compound; system; method; remark; result
the aqueous equilibrium [Bi(C3H4N2)(H2O)7]³⁺ + C3H4N2 ⇌ [Bi(C3H4N2)2(H2O)6]³⁺ + H2O; ligand, in any protonation state: pyrazole; ωB97M-V/SMD//B3LYP-D4 with 12 explicit outer waters; "this method missed its lab check; the method's mean absolute error on like measurements is 2.5 log units"; "log10 of the association constant at 25 °C 1.5; standard reaction free energy ΔG° at 25 °C -8.8 kJ/mol"
binding of I⁻ to [Pt(H₂O)₄]²⁺ in aqueous solution to form [PtI(H₂O)₃]⁺ and H₂O; -; ωB97M-V/C-PCM//B3LYP-D4 with no outer waters; the same calculation in ωB97M-V/SMD missed its lab check; log10 of the association constant at 25 °C 17.5
reaction [Cu(H₂O)₆]²⁺ + C₆H₁₂NO₄⁻ ⇌ [Cu(C₆H₁₂NO₄)(H₂O)₂]⁺ + 4 H₂O in aqueous solution; ligand, in any protonation state: bicinate; ωB97M-V/C-PCM//B3LYP-D4 with no outer waters; the same calculation in ωB97M-V/SMD missed its lab check; log10 of the association constant at 25 °C 25.3
ligand substitution reaction [Rh(NH₃)₂(H₂O)₄]³⁺ + NH₃ → [Rh(NH₃)₃(H₂O)₃]³⁺ + H₂O in water; -; PBE0-D3(BJ)/SMD//B3LYP-D4 with no outer waters; "the same calculation in ωB97M-V/SMD missed its lab check; the method's mean absolute error on like measurements is 10.0 log units"; log10 of the association constant at 25 °C 13.4
formation of [Ru(C₂O₄)₃]³⁻ and 2 H₂O from [Ru(C₂O₄)₂(H₂O)₂]⁻ and C₂O₄²⁻ in water; ligand, in any protonation state: oxalate; ωB97M-V/SMD//B3LYP-D4 with 12 explicit outer waters; "this method missed its lab check; the method's mean absolute error on like measurements is 2.5 log units"; "log10 of the association constant at 25 °C 1.2; standard reaction free energy ΔG° at 25 °C -7.1 kJ/mol"
ligand substitution reaction [Au(C₃H₄N₂)(H₂O)₃]³⁺ + C₃H₄N₂ → [Au(C₃H₄N₂)₂(H₂O)₂]³⁺ + H₂O in water; ligand, in any protonation state: imidazole; ωB97M-V/SMD//B3LYP-D4 with 12 explicit outer waters; "this method missed its lab check; the method's mean absolute error on like measurements is 2.5 log units"; "log10 of the association constant at 25 °C 11.3; standard reaction free energy ΔG° at 25 °C -64.4 kJ/mol"
aqueous-phase reaction [Sn(H₂O)₅]²⁺ + C₂H₈N₂ → [Sn(C₂H₉N₂)(OH)(H₂O)₂]²⁺ + 2 H₂O; ligand, in any protonation state: ethylenediamine; PBE0-D3(BJ)/SMD//B3LYP-D4 with 12 explicit outer waters; "the same calculation in ωB97M-V/SMD missed its lab check; the method's mean absolute error on like measurements is 3.3 log units; a structure keeps a stray imaginary mode"; log10 of the association constant at 25 °C 9.1
binding of C₁₀H₁₂N₂O₈⁴⁻ to [Cd(H₂O)₇]²⁺ in water to give [Cd(C₁₀H₁₂N₂O₈)(H₂O)]²⁻ and 6 H₂O; ligand, in any protonation state: ethylenediaminetetraacetate; ωB97M-V/SMD//B3LYP-D4 with 12 explicit outer waters; "this method missed its lab check; the method's mean absolute error on like measurements is 2.5 log units"; "log10 of the association constant at 25 °C 28.3; standard reaction free energy ΔG° at 25 °C -161.3 kJ/mol"
the aqueous equilibrium [Mn(H3SiO4)(H2O)5]⁺ + H3SiO4⁻ ⇌ [Mn(H3SiO4)2(H2O)4] + H2O; ligand, in any protonation state: silicate; LC-ωPBE-D3(BJ)/SMD//B3LYP-D4 with no outer waters; "the same calculation in ωB97M-V/SMD missed its lab check; the method's mean absolute error on like measurements is 10.4 log units"; log10 of the association constant at 25 °C 9.2
the aqueous equilibrium [Cu(H2O)4]⁺ + C9H6NO⁻ ⇌ [Cu(C9H6NO)(H2O)] + 3 H2O; ligand, in any protonation state: 8-hydroxyquinolinate; PBE0-D3(BJ)/SMD//B3LYP-D4 with no outer waters; "the same calculation in ωB97M-V/SMD missed its lab check; the method's mean absolute error on like measurements is 10.0 log units"; log10 of the association constant at 25 °C 15.3
binding of C₂O₄²⁻ to [Pd(C₂O₄)(H₂O)₂] in water to give [Pd(C₂O₄)₂]²⁻ and 2 H₂O; ligand, in any protonation state: oxalate; ωB97M-V/C-PCM//B3LYP-D4 with no outer waters; the same calculation in ωB97M-V/SMD missed its lab check; log10 of the association constant at 25 °C 22.7
coordination of the H₂PO₄⁻ anion to [Mn(H₂PO₄)(H₂O)₅]⁺ in water to yield neutral [Mn(H₂PO₄)₂(H₂O)₄] and release one H₂O; ligand, in any protonation state: phosphate; ωB97M-V/SMD//B3LYP-D4 with 12 explicit outer waters; "this method missed its lab check; the method's mean absolute error on like measurements is 2.5 log units"; "log10 of the association constant at 25 °C 0.6; standard reaction free energy ΔG° at 25 °C -3.2 kJ/mol"
aqueous complexation reaction [Ga(H₂O)₆]³⁺ + C₅H₈NO₂⁻ = [Ga(C₅H₈NO₂)(H₂O)₄]²⁺ + 2 H₂O; ligand, in any protonation state: L-prolinate; PBE0-D3(BJ)/SMD//B3LYP-D4 with 12 explicit outer waters; "the same calculation in ωB97M-V/SMD missed its lab check; the method's mean absolute error on like measurements is 3.3 log units"; log10 of the association constant at 25 °C 12.3
binding of C₂O₄²⁻ to [Pt(C₂O₄)(H₂O)₂] in water to give [Pt(C₂O₄)₂]²⁻ and 2 H₂O; ligand, in any protonation state: oxalate; PBE0-D3(BJ)/SMD//B3LYP-D4 with no outer waters; "the same calculation in ωB97M-V/SMD missed its lab check; the method's mean absolute error on like measurements is 10.0 log units"; log10 of the association constant at 25 °C 18.9
[Ni(C₃H₄N₂)₂(H₂O)₄]²⁺(aq) + C₃H₄N₂(aq) ⇌ [Ni(C₃H₄N₂)₃(H₂O)₃]²⁺(aq) + H₂O; ligand, in any protonation state: imidazole; PBE0-D3(BJ)/SMD//B3LYP-D4 with no outer waters; "the same calculation in ωB97M-V/SMD missed its lab check; the method's mean absolute error on like measurements is 10.0 log units"; log10 of the association constant at 25 °C 2.1
aqueous-phase ligand exchange [Zn(C₂H₃O₂)₂(H₂O)₄] + C₂H₃O₂⁻ ⇌ [Zn(C₂H₃O₂)₃(H₂O)₃]⁻ + H₂O; ligand, in any protonation state: acetate; r2SCAN-D4/SMD//B3LYP-D4 with 12 explicit outer waters; "the same calculation in ωB97M-V/SMD missed its lab check; the method's mean absolute error on like measurements is 2.9 log units"; log10 of the association constant at 25 °C -0.5
aqueous equilibrium [Co(NO3)2(H2O)3] + NO3⁻ ⇌ [Co(NO3)3(H2O)3]⁻; ligand, in any protonation state: nitrate; PBE0-D3(BJ)/SMD//B3LYP-D4 with 12 explicit outer waters; "the same calculation in ωB97M-V/SMD missed its lab check; the method's mean absolute error on like measurements is 3.3 log units"; log10 of the association constant at 25 °C -0.5
reaction [Ce(H₂O)₈]³⁺ + C₄H₅NO₄²⁻ ⇌ [Ce(C₄H₅NO₄)(H₂O)₆]⁺ + 2 H₂O in aqueous solution; ligand, in any protonation state: iminodiacetate; ωB97M-V/SMD//B3LYP-D4 with no outer waters; "this method missed its lab check; the method's mean absolute error on like measurements is 9.3 log units; a structure keeps a stray imaginary mode"; "log10 of the association constant at 25 °C 17.0; standard reaction free energy ΔG° at 25 °C -96.8 kJ/mol"
aqueous equilibrium [Ce(H2O)9]⁴⁺ + Br⁻ ⇌ [CeBr(H2O)8]³⁺ + H2O; -; ωB97M-V/SMD//B3LYP-D4 with no outer waters; "this method missed its lab check; the method's mean absolute error on like measurements is 9.3 log units"; "log10 of the association constant at 25 °C 6.1; standard reaction free energy ΔG° at 25 °C -34.9 kJ/mol"
the aqueous equilibrium [Ru(C3H2O4)2(H2O)2]⁻ + C3H2O4²⁻ ⇌ [Ru(C3H2O4)3]³⁻ + 2 H2O; ligand, in any protonation state: malonate; LC-ωPBE-D3(BJ)/SMD//B3LYP-D4 with no outer waters; "the same calculation in ωB97M-V/SMD missed its lab check; the method's mean absolute error on like measurements is 10.4 log units"; log10 of the association constant at 25 °C 13.3
ligand substitution reaction [Ir(H₂O)₆]³⁺ + C₃H₄N₂ → [Ir(C₃H₄N₂)(H₂O)₅]³⁺ + H₂O in water; ligand, in any protonation state: imidazole; DLPNO-CCSD(T)/CBS//B3LYP-D4 plus ωB97M-V/SMD solvation with no outer waters; "the same calculation in ωB97M-V/SMD missed its lab check; the method's mean absolute error on like measurements is 9.5 log units"; log10 of the association constant at 25 °C 16.0
the aqueous equilibrium [Ti(H2O)6]³⁺ + SO4²⁻ ⇌ [Ti(SO4)(H2O)5]⁺ + H2O; ligand, in any protonation state: sulfate; PBE0-D3(BJ)/SMD//B3LYP-D4 with no outer waters; "the same calculation in ωB97M-V/SMD missed its lab check; the method's mean absolute error on like measurements is 10.0 log units"; log10 of the association constant at 25 °C 18.3
aqueous-phase reaction [Cd(C₂H₈N₂)(H₂O)₄]²⁺ + C₂H₈N₂ → [Cd(C₂H₈N₂)₂(H₂O)₂]²⁺ + 2 H₂O; ligand, in any protonation state: ethylenediamine; ωB97M-V/C-PCM//B3LYP-D4 with no outer waters; the same calculation in ωB97M-V/SMD missed its lab check; log10 of the association constant at 25 °C 12.1
aqueous-phase ligand exchange [Au(C₃H₄N₂)(OH)] + C₃H₃N₂⁻ ⇌ [Au(C₃H₃N₂)₂]⁻ + H₂O; ligand, in any protonation state: pyrazole; r2SCAN-D4/SMD//B3LYP-D4 with 12 explicit outer waters; "the same calculation in ωB97M-V/SMD missed its lab check; the method's mean absolute error on like measurements is 2.9 log units"; log10 of the association constant at 25 °C 10.3